Simulation summary

BaCrS3 (P63/mmc) | HSE03 | density of states N(E) averaged over approximately EF ± 0.4 eV: 0.278 states/eV per atom | degree of spin polarisation around EF: 59.48 % | highest spin magnetic moment among all atomic sites: 2.349 μ_B
AlCoRhZn (F-43m) | SevenNet-l3i5 (machine-learned potential) | polycrystalline longitudinal elastic wave velocity vl: 5.776 km s⁻¹ | transverse sound velocity vt of the polycrystalline aggregate: 2.603 km s⁻¹ | elastic-constant Debye temperature TD: 372.6 K
CuIrRhSi (F-43m), neutral antisite Cu on the Rh sublattice (CuRh), 32-atom cell | SCAN+rVV10 (remark: doubtful: the average over energy may be far from the value at the Fermi level itself, and can even change the other way) | density of states N(E) averaged over approximately EF ± 0.4 eV: 0.349 states/eV per atom
MoS4V, neutral vacancy on the S sublattice (v_S) (next to 1 Mo and 2 V) in a sheet, 36-atom cell, from the pure elements | PET-OMat-S (machine-learned potential) | formation enthalpy: 2.35 eV
RhCu5 (R32) | GAM (remark: doubtful: it includes the strain energy of another functional's geometry) | formation energy from the elements: 0.06 eV per atom
Br4Cs2Pb (C2/m), (100) surface plane, 6.2 Å film | HISS+SOC | electron affinity: 2.19 eV
CaLaCuTe3 (P21/m), (001) surface, 9.6 Å film | LDA+U (remark: doubtful: it includes the strain energy of another functional's geometry) | surface energy γ: 0.35 J m⁻²
BiIn3Te6 (P21/m), sheet, 2 layers | DFT (LDA) | density of states N(E) averaged over approximately EF ± 0.2 eV: 0.130 states/eV per atom
As3CS3Sc8 (R-3m) | HISS | density of states N(E) averaged over approximately EF ± 0.4 eV: 0.400 states/eV per atom
Mn2PdPtTe8 (C2/m) | DFT-HSE06 | highest spin magnetic moment among all atomic sites: 3.799 μ_B
Al2BiPd9 (P4/mmm), neutral vacancy on the Pd sublattice (VPd) (site 1 of 4), 48-atom cell, from the pure elements | vdW-DF2 (remark: doubtful: it includes the strain energy of another functional's geometry) | formation enthalpy: -0.55 eV
AuBaO2 (P6_3/mmc) | DFT-r2SCAN | formation energy from the elements: -1.48 eV per atom
AlMnV4 (P4/mmm), (110) surface plane, 6.3 Å film | DFT-PBEsol (remark: doubtful) | calculated band gap: 0.00 eV
Nb2C (Pnma), Sc substituting for Nb (site 2 of 2), 1 in 16 | DFT-PBEsol | density of states N(E) averaged over approximately EF ± 0.4 eV: 0.576 states/eV per atom
B2ClF9Ni2 (P1), middle pair | DFT-HSE06 (remark: not the ground state) | calculated maximum gap around the Fermi energy: 4.503 eV | calculated HOMO-LUMO energy gap ΔEHL: 4.503 eV | total magnetization of the cell: 8 μ_B | highest spin magnetic moment among all atomic sites: 1.809 μ_B
CaGeO5Ti (C2/c), Ta-for-Ti substitution (TaTi), 1 in 4 | r2SCAN+D3(BJ)-ATM | total magnetization of the cell: 1 μ_B | highest spin magnetic moment among all atomic sites: 0.368 μ_B
La2Ni2O5 (C2/c) | DFT-HSE06 | average distance between Ni and its 4 nearest neighbours: 1.946 Å
AuGaTiZn (Pmmm), neutral antisite Zn on the Ga sublattice (ZnGa), 32-atom cell | BEEF-vdW | density of states N(E) averaged over approximately EF ± 0.4 eV: 0.658 states/eV per atom
GaMg6Zn (C2/m), neutral C interstitial defect (C_i), 32-atom cell | DFT-PBEsol | density of states N(E) averaged over approximately EF ± 0.4 eV: 0.381 states/eV per atom
MnCo3PtNi3 (Pmm2), Ga substituting for Pt, 1 in 4 | DFT-PBEsol | density of states N(E) averaged over approximately EF ± 0.4 eV: 1.336 states/eV per atom | degree of spin polarisation around EF: -21.02 % | total magnetization of the cell: 36.87 μ_B | highest spin magnetic moment among all atomic sites: 2.802 μ_B
Co3FeLa4N4Sn4 (I-42m) | MACE-MPA-0 (machine-learned potential) | cell volume per atom: 18.0 Å^3/atom
Mg2NbPd3 (P4/mmm) | DFT-PBEsol (remark: without LO-TO splitting) | highest optical phonon frequency at Γ: 293 1/cm
AlC4Nb2Ti (C2/m) | DFT-HSE06 | calculated band gap: 0.00 eV
CsAu2P (Cmcm), (010) surface, 7.2 Å film | HSE12s | calculated band gap: 1.65 eV
Al3Mo4 (I4/mmm), W-for-Mo substitution (WMo) (next to 6 Al and 8 Mo), 1 in 20 | DFT-r2SCAN | density of states N(E) averaged over approximately EF ± 0.4 eV: 0.491 states/eV per atom
Mn6SiV5 (Cmmm), (010) surface plane, 6.0 Å film | PBEsol+DMFT | largest persistent d-electron local moment in the paramagnet: 0.862 μ_B | highest instantaneous on-site magnetic moment of the d electrons: 2.210 μ_B | quasiparticle mass enhancement: 1.695
Ni2RhTe6 (P-31m), (11-20) surface plane, 6.7 Å film | r2SCAN+rVV10 (remark: doubtful: it includes the strain energy of another functional's geometry) | surface energy γ: 0.76 J m⁻²
Mg2SiO4 (Cmc21), Ge substituting for Mg (6-fold site), 1 in 20 | DFT-HSE06 | cell length a: 2.770 Å | b-axis lattice constant: 9.481 Å | lattice constant c: 9.416 Å | average bond length at the dopant site (6 nearest neighbors): 2.218 Å | relative change in mean atomic volume: 2.174 %
Hf4S10Zr (P-3m1), neutral vacancy on the S sublattice (VS) (site 2 of 5), 60-atom cell | DFT (LDA) (remark: doubtful: the moment doesn't fit the electron count, so bands are partly filled on this k-mesh) | calculated maximum gap around the Fermi energy: 0.541 eV | calculated HOMO-LUMO energy gap ΔEHL: 0.000 eV
PtSiS, (100) film, about 9 Å thick, with Se for the outermost S | DFT-HSE06 | electron affinity: 4.51 eV
Ga3AlPAs3 (P3m1), neutral Ga vacancy (next to 3 As and 1 P), 32-atom cell | DFT-r2SCAN (remark: doubtful: the moment doesn't fit the electron count, so bands are partly filled on this k-mesh) | total magnetization of the cell: 1.104 μ_B | highest spin magnetic moment among all atomic sites: 0.350 μ_B
Rh3W2Zn (P4/mmm), (110) surface plane, 3.9 Å film | HSEsol (remark: doubtful: it includes the strain energy of another functional's geometry) | surface energy γ: 3.04 J m⁻²